r2SCAN gives orthorhombic NbIrP (No. 62) a Nb 4d PDOS at EF (states/eV/Nb atom) of 0.61, an Ir 5d PDOS at EF (states/eV/Ir atom) of 0.21 and a P 3p PDOS at EF (states/eV/P atom) of 0.060.
r2SCAN gives orthorhombic NiRu2Pt (No. 25) a Ni 3d PDOS at EF (states/eV/Ni atom) of 1.02, a Ru 4d PDOS at EF (states/eV/Ru atom) of 0.86 and a Pt 5d PDOS at EF (states/eV/Pt atom) of 0.59.